Simulation summary

crystal & symmetry & case & theory & magnetic moment per atom [μB per atom] \\
\hline
Fe6Co & R-3m & at a pressure of 1.5 GPa & MS-B86bl & 2.30 \\